## Ta3NbCo4Ge4 (P-43m), +1% uniaxial strain along [110]
HSE12 results
remark: without LO-TO splitting
ω_max(Γ): 327 1/cm

## TiAgAl (P6₃/mmc), cell parameters taken from TiPdAl
HISS results
remark: without LO-TO splitting
ω_max(Γ): 320 1/cm

## Ti₂InN (R-3m)
DFT-PBEsol results
remark: without LO-TO splitting
ω_max(Γ): 601 1/cm

## LaOBr (P4/nmm)
PBEsol+U results
remark: without LO-TO splitting
ω_max(Γ): 445 1/cm